DFT results

At the r2SCAN + a Boltzmann size-effect model level, MgAu2Ga (space group P6_3/mmc) (single-crystalline, specularity parameter p = 0, average over crystal orientations) (remark: not checked against measurements; its bulk resistivity comes from a calculation that missed its lab check) shows a square-wire resistivity at 295 K and 5 nm linewidth of 45.1 uOhm cm, a square-wire resistivity at 295 K and 10 nm linewidth of 27.9 uOhm cm, a square-wire resistivity at 295 K and 20 nm linewidth of 19.1 uOhm cm and a square-wire resistivity at 295 K and 50 nm linewidth of 13.9 uOhm cm.

According to r2SCAN, Cu at the (20-21)[1-210] symmetric tilt grain boundary in hcp Ru (substituting for Ru 1.3 Å from the boundary plane, one solute atom per 0.72 nm²) (remark: this method missed its lab check) has an energy of the segregated solute minus that of the solute on a substitutional site in bulk Ru of -0.45 eV.

At the r2SCAN+rVV10 level, the reaction NH3(g) → NH2* + H* (dissociative adsorption) at the two atoms of one dimer (bare Si and bare Si) on Cl-terminated Si(001)-2×1 (except at the reaction site) (cell area 2.36 nm²) shows a post-reaction bond distance R(N-Si) of the newly formed bond of 1.71 angstrom and a post-reaction bond distance R(H-Si) of the newly formed bond of 1.49 angstrom.

According to harmonic transition-state theory on rev-vdW-DF2, the elementary step CH3CH(CH3)NCCH3* + * → CH3C(CH3)NCCH3* + H* on CoSi2(111) with Si termination (remark: this method missed its lab check on barriers) has a base-10 logarithm of the forward reaction rate constant in s⁻¹ at 200 °C of 1.0, a base-10 logarithm of the forward reaction rate constant in s⁻¹ at 300 °C of 3.0, a base-10 logarithm of the forward reaction rate constant in s⁻¹ at 400 °C of 4.4 and a log10(k_rev/s⁻¹) at 300 °C, per site at unit coverages of 6.9.

According to r2SCAN+rVV10, monoclinic (P21/c) ZrO2 with La on 6.25% of the cation sites and Ta on 6.25% of the cation sites (stress-free, one quasi-random Zr28La2Ta2O64 cell) (remark: not checked against measurements) has a shortest axis of the pseudocubic unit cell of 5.154 angstrom, an intermediate pseudocubic lattice parameter of 5.264 angstrom and a longest edge of the pseudocubic cell of 5.295 angstrom.

According to rev-vdW-DF2//r2SCAN+rVV10, the reaction Ga* + F* + SiI4(g) → GaI* + SiFI3(g) at a top Ga atom (originally bonded to 3 F and 2 O) on fluorinated β-phase Ga2O3(010) with 11.6 F per square nanometre (1.37 nm² supercell) (remark: not checked against measurements; the surface is metastable, as it has a lower form) has a reaction energy of the ligand's uptake of -1.25 eV.

According to rev-vdW-DF2, CH3CH2C* on γ-TiAl(110) with Al termination has a d_min(C–Ti), adsorbate C to surface Ti of 2.09 angstrom, a d_min(C–Al), adsorbate C to surface Al of 2.10 angstrom, a longest C-C bond length in the adsorbate of 1.55 angstrom and a length of the longest C-H bond within the adsorbed species of 1.12 angstrom.

At the r2SCAN-D4/SMD//B3LYP-D4 level, Ge–Si bond cleavage in GeH2(SiH3)-SiH3 (a cluster model of SiGe) by NH3 in aqueous solution (microsolvated by 3 additional H2O, c(etchant) = 1 mol/L, direct path without an adduct) (remark: this method missed its lab check) shows a Gibbs free energy of association of the separated reactants into the reactant complex at 25 °C of 28.8 kJ mol⁻¹, a ΔG(separated reactants → intermediate) at 25 °C, with the bond cleaved and a new substituent on the central atom of 165.1 kJ mol⁻¹, a Gibbs free energy of TS2 (2 H transfers) relative to the separated reactants at 25 °C of 165.6 kJ mol⁻¹ and a product-complex free energy at 25 °C, referenced to the free reactants of 47.9 kJ mol⁻¹.

According to r2SCAN-D4//ωB97X-D3(BJ), e + CH3CF2 → CH3 + CF2+ + 2e (dissociative ionization, gas phase) (parent molecule: 1,1-difluoroethyl radical) (remark: not checked against measurements) has a thermodynamic energy threshold E_thr at 0 K of 13.73 eV.

According to ωB97M-V/SMD//B3LYP-D4, aqueous-phase Si–N bond breaking by NH3 in silicon nitride modeled by the Si(NH2)2(OH)-NHSiH3 cluster (associative pathway, 3 additional explicit waters, etchant concentration 1 mol/L) (remark: this method missed its lab check; the change with temperature is unreliable; ωB97M-V's Si-N barriers are far below those from measured etch rates) has an effective activation Gibbs energy at 80 °C (maximum rise above the lowest preceding minimum, reactants included) of 104.2 kJ mol⁻¹ and a log10 of the pseudo-first-order Eyring rate constant per bond in s⁻¹ at 80 °C and 1 mol/L etchant of -2.5.

According to r2SCAN+rVV10, a 5-atom Mo cluster on α-cristobalite SiO2(101) with 4.9 F per nm² (unreacted with the surface) (remark: this method missed its lab check; rests on an intact structure that is metastable against reacting with the surface; the flat form may be barely stable, or a saddle; its magnetic state differs between methods) has an energy of the heaped or upright form less the flat-lying form of -3.45 eV.

At the HSE06+D3(BJ)//r2SCAN+rVV10 level, a Ru adatom on bare AlN(10-10) (no reaction with the surface) (remark: the same calculation in r2SCAN+rVV10 missed its lab check) shows a −E_ads, relative to the free atom (positive for stable adsorption) of 2.96 eV.

According to non-spin-polarized r2SCAN+rVV10//rev-vdW-DF2 in VASP, the reaction SiHCH3* → CH3* + SiH* on NiSi(111) (remark: the same calculation in rev-vdW-DF2 missed its lab check; these minima needn't be the lowest) has a forward reaction barrier relative to the local minimum directly before the TS of 0.704 eV and a reverse Ea from the product-side minimum next to the TS of 0.741 eV.

At the harmonic transition-state theory on r2SCAN+rVV10//rev-vdW-DF2 level, the reaction Ti(C6H6)2* → Ti(cyclo[CCHCHCHCHCH])(C6H6)* + H* on Si-terminated TiSi(210) (axes b < c < a) (remark: the same calculation in rev-vdW-DF2 missed its lab check on barriers) shows a base-10 logarithm of the forward reaction rate constant in s⁻¹ at 200 °C of 8.8, a base-10 logarithm of the forward reaction rate constant in s⁻¹ at 300 °C of 9.3, a base-10 logarithm of the forward reaction rate constant in s⁻¹ at 400 °C of 9.6, a log10(k_rev/s⁻¹) at 300 °C, per site at unit coverages of 5.1 and a common logarithm of the reaction probability per molecule striking the surface from the gas at 300 °C of 0.0.

At the a mean-field microkinetic model on rev-vdW-DF2 (worse than guessing on published processes) level, ABC-type thermal Rh ALD on Rh(111) (A: Rh(acac)(CO)2, B: O2, C: CH3OH) (doses: 10 Pa for 2 s then 100 Pa for 10 s then 100 Pa for 10 s, with 5 s purges, acac: acetylacetonate) (remark: this model missed its lab check; depends on steps whose barriers are unknown; the model has no sink for the precursor's carbon, so any that stays limits growth; no sign that the precursor is stable; rests on which adsorbates are assumed to crowd each other; the precursor may go on decomposing, so the real window may end far lower; the film may be impure) shows a highest temperature of the ALD window, scanned from 50 to 400 °C of 275 °C.

According to B3LYP-D4/C-PCM, the fourth intermediate in the aqueous cleavage of the Si-N bond of SiF3-NH2 (a cluster model of silicon nitride) by OH⁻ (3 further explicit waters, etchant at 1 mol/L, associative path; at this point: adduct) has a distance between the central Si and the leaving N of 2.008 angstrom, a new Si–O bond length of 1.593 angstrom and an angle between the newly formed bond and the leaving-group bond of 92 deg.